Computed values

According to optB88-vdW//r²SCAN+rVV10, the reaction Hf(NMe2)4 → HfC8H24N4(H2)* (in which the surface's O-H bond parts, with what it took from the surface in brackets; Hf(NMe2)4 = tetrakis(dimethylamido)hafnium) at a full inhibitor layer of bis(dimethylamino)dimethylsilane (bound by SiMe2(NMe2)2 + H* → SiC4H12N* + C2H7N; 3.1 per nm²), less one molecule per cell, on amorphous Ta2O5 with 4.7 OH per nm² (1.27 nm² cell) (remark: not checked against measurements; a lower path may exist; from a constrained structure, not a true saddle; one patch of a glass that a learned potential made; the slab has a lower form) has an energy of the transition state with respect to the separated reactants of -0.33 eV and an activation energy from the adsorbed state of 0.78 eV.
At the HSE06-D3(BJ)//r²SCAN+rVV10 level, the reaction O-H* + Hf(NMe2)4 → O-Hf(NMe2)3* + HNMe2 (Hf(NMe2)4 = tetrakis(dimethylamido)hafnium) at a full inhibitor layer of benzotriazole (bound by benzotriazole + OH* → C6H4N3* + H2O; 2.1 per nm²), less one molecule per cell, on amorphous SiO₂ with 4.1 OH/nm² (A = 1.45 nm² per cell) (remark: not checked against measurements; one patch of a glass that a learned potential made; the reference layer relaxed to a lower form; the slab has a lower form) shows an energy of the transition state with respect to the separated reactants of -0.56 eV, an activation energy from the adsorbed state of 0.29 eV, an E(adsorbed products) − E(separated reactants) of -2.34 eV and an energy of the separated products relative to the separated reactants of -1.60 eV.
According to rev-vdW-DF2//r²SCAN+rVV10, the reaction O-H* + MoCl5 → O-MoCl4* + HCl at a full inhibitor layer of benzenethiol (bound by PhSH + OH* → C6H5S* + H2O; 2.7 per nm²), less one molecule per cell, on amorphous Al2O3 with 7.2 OH per nm² (1.11 nm² cell) (remark: not checked against measurements; one patch of a glass that a learned potential made; the slab has a lower form) has an energy of the transition state with respect to the separated reactants of -0.13 eV, an activation energy from the adsorbed state of 1.42 eV, a TS energy on the inhibited surface relative to that on the uninhibited surface, each at its best site of 0.88 eV, an E(adsorbed products) − E(separated reactants) of -0.57 eV and an energy of the separated products relative to the separated reactants of -0.41 eV.
At the RPBE//r²SCAN+rVV10 level, the reaction Ru(tmm)(CO)3 → Ru(tmm)(CO)2* + CO* (Ru(tmm)(CO)3 = tricarbonyl(trimethylenemethane)ruthenium) on clean molybdenum (110) surface (A = 1.12 nm² per cell) (remark: r2SCAN+rVV10 missed its lab check on barriers; a lower path may exist) shows an energy of the transition state with respect to the separated reactants of -2.24 eV.
According to rev-vdW-DF2//r²SCAN+rVV10, the reaction Ti(NMe2)4 → C8H23N4Ti* + H* (by C-H scission; Ti(NMe2)4 = tetrakis(dimethylamido)titanium) at a full inhibitor layer of acetic acid (bound by AcOH → C2H3O2* + ½ H2; 7.6 per nm²), less one molecule per cell, on clean ruthenium (0001) surface (A = 1.57 nm² per cell) (remark: not checked against measurements) has an energy of the transition state with respect to the separated reactants of 0.97 eV, an activation energy from the adsorbed state of 1.46 eV and a TS energy on the inhibited surface relative to that on the uninhibited surface, each at its best site of 3.62 eV.
According to r²SCAN+rVV10, the reaction Si2Cl6 → Si(SiCl3)Cl2* + Cl* at a full inhibitor layer of butanethiol (bound by BuSH → C4H9S* + ½ H2; 6.1 per nm²), less one molecule per cell, on clean copper (111) surface (A = 1.48 nm² per cell) (remark: not checked against measurements) has an energy of the transition state with respect to the separated reactants of 0.95 eV, an activation energy from the adsorbed state of 1.52 eV and a TS energy on the inhibited surface relative to that on the uninhibited surface, each at its best site of 0.95 eV.
At the optB88-vdW//r²SCAN+rVV10 level, the reaction Mo(NtBu)2(NMe2)2 → Mo(NtBu)2(NMe2)* + NMe2* (Mo(NtBu)2(NMe2)2 = bis(tert-butylimido)bis(dimethylamido)molybdenum) at a full inhibitor layer of butanethiol (bound by BuSH → C4H9S* + ½ H2; 5.6 per nm²), less one molecule per cell, on clean TiN(100) (A = 1.78 nm² per cell) (remark: not checked against measurements; a surface atom is drawn up, over an unknown barrier; from a constrained structure, not a true saddle; its electronic state is in doubt; the reference layer relaxed to a lower form) shows an energy of the transition state with respect to the separated reactants of 4.66 eV, an activation energy from the adsorbed state of 5.64 eV and a TS energy on the inhibited surface relative to that on the uninhibited surface, each at its best site of 7.28 eV.
At the rev-vdW-DF2 on r²SCAN+rVV10 geometries level, the reaction Si-C + H2 → Si-H + H-C of one molecule with one Si-C bond in a-SiCN:H (39 at.% H, Si₃₆N₂₂C₂₈H₅₄) (at a representative 1.92 Å Si–C bond, with the attacked Si coordinated by 2 N and 2 C, and the leaving C by 4 Si at 98°, 106° and 108° to that bond) (remark: barely checked against measurements; the glass is a bond-switching model; other bonds change too; probably about 0.2 eV too low, to judge by coupled cluster on molecules) shows a barrier height ΔE‡ relative to the infinitely separated molecule and glass of 3.42 eV and a ΔE‡ relative to the molecule's lowest minimum beside the bond of 3.56 eV.
At the HSE06-D3(BJ)//r²SCAN+rVV10 level, the reaction N-H* + SiHCl3 → N-SiCl3* + H2 on amorphous Si3N4 with 4.3 NH2 and 4.3 NH per nm² (1.16 nm² cell) (remark: r2SCAN+rVV10 missed its lab check on barriers; its edge-sharing tetrahedra may be unusually reactive; one patch of a glass that a learned potential made; other bonds change too; the slab has a lower form) shows an energy of the transition state with respect to the separated reactants of -0.15 eV.
At the r²SCAN+rVV10 level, the reaction HfCp(NMe2)3 → C11H22HfN3* + H* (by C-H scission; HfCp(NMe2)3 = (cyclopentadienyl)tris(dimethylamido)hafnium) at a full inhibitor layer of pyrrole (bound by pyrrole → C4H4N* + ½ H2; 4.7 per nm²), less one molecule per cell, on clean tungsten (110) surface (A = 1.48 nm² per cell) (remark: not checked against measurements) shows an energy of the transition state with respect to the separated reactants of -0.23 eV, an activation energy from the adsorbed state of 0.96 eV and a TS energy on the inhibited surface relative to that on the uninhibited surface, each at its best site of 2.98 eV.
At the rev-vdW-DF2//r²SCAN+rVV10 level, the reaction MoCl5 → MoCl4* + Cl* at a full inhibitor layer of butanethiol (bound by BuSH + OH* → C4H9S* + H2O; 2.7 per nm²) on amorphous TiO2 with 4.1 OH per nm² (1.46 nm² cell) (remark: not checked against measurements; from a constrained structure, not a true saddle; one patch of a glass that a learned potential made) shows an energy of the transition state with respect to the separated reactants of -0.42 eV, an activation energy from the adsorbed state of 1.04 eV and a TS energy on the inhibited surface relative to that on the uninhibited surface, each at its best site of 0.69 eV.
According to optB88-vdW//r²SCAN+rVV10, the reaction O-[C3H9Si]* + HfCpCl3 → O-Hf(C5H5)Cl2* + [C3H9Si]Cl (HfCpCl3 = trichloro(cyclopentadienyl)hafnium) at a full inhibitor layer of (dimethylamino)trimethylsilane (bound by SiMe3(NMe2) + H* → SiC3H9* + C2H7N; 2.5 per nm²) on amorphous HfO₂ with 6.7 OH/nm² (A = 1.19 nm² per cell) (remark: not checked against measurements; from a constrained structure, not a true saddle; one patch of a glass that a learned potential made; the products lie above the transition state) has an energy of the transition state with respect to the separated reactants of -0.13 eV.
According to optB88-vdW//r²SCAN+rVV10, the reaction O-H* + MoOCl4 → O-MoOCl3* + HCl on Ru(0001) surface covered by disordered RuO₂ with 3.8 OH/nm² (Ru native-oxide model) (A = 1.57 nm² per cell) (remark: r2SCAN+rVV10 missed its lab check on barriers; its electronic state is in doubt; one patch of a glass that a learned potential made; other bonds change too) has an energy of the transition state with respect to the separated reactants of -1.23 eV.
According to r²SCAN+rVV10, the reaction Si-O + H2O → Si-OH + H-O of one molecule with one Si-O bond in porous organosilicate glass (SiCOH) with two methyl groups to three Si (modelled as Si27C18O45H54) (at one 1.61 Å bond picked for a low transition state, with the attacked Si bonded to 4 O, and the leaving O to 2 Si at an angle of 148° to the bond) (remark: barely checked against measurements; the glass is a bond-switching model; probably about 0.2 eV too low, to judge by coupled cluster on molecules) has a barrier height ΔE‡ relative to the infinitely separated molecule and glass of 0.95 eV and a ΔE‡ relative to the molecule's lowest minimum beside the bond of 1.34 eV.
At the r²SCAN+rVV10 level, the reaction Hf(MeCp)2Me(OMe) → Hf(MeCp)2(OMe)* + Me* (Hf(MeCp)2Me(OMe) = methoxo(methyl)bis(methylcyclopentadienyl)hafnium) on hydroxylated (1̄11) surface of monoclinic ZrO₂, with 4.5 bridging OH groups per nm² (A = 1.33 nm² per cell) (remark: this method missed its lab check on barriers) shows an energy of the transition state with respect to the separated reactants of -0.58 eV.
At the rev-vdW-DF2 on r²SCAN+rVV10 geometries level, the reaction Si-O + HBr → Si-Br + H-O of one molecule with one Si-O bond in amorphous Si2N2O (at one 1.63 Å bond picked as typical, with the attacked Si bonded to 2 O and 2 N, and the leaving O to 2 Si at an angle of 135° to the bond) (remark: barely checked against measurements; a learned potential made the glass; probably about 0.2 eV too low, to judge by coupled cluster on molecules; the highest of 2 saddles) shows a barrier height ΔE‡ relative to the infinitely separated molecule and glass of 3.54 eV and a ΔE‡ relative to the molecule's lowest minimum beside the bond of 0.27 eV.